orthorhombic Sr2Ge, carriers: holes
functional: DFT-HSE06
smallest eigenvalue of the hole effective mass tensor (HSE06, spin-orbit interaction neglected): 0.24 m₀
hole mass mh (max. over directions, HSE06 w/o SOC): 2.79 m₀
assured valence-band density of states effective mass at the HSE06 level without spin–orbit interaction: 1.34 m₀
p-type Fermi surface complexity factor calculated with HSE06 neglecting spin–orbit interaction: 4.0
assured Nv*K* for holes (HSE06, no SOC): 4.0
min[EVB(k) − E_(VB−1)(k)] near the VBM (HSE06, SOC neglected): 0.02 eV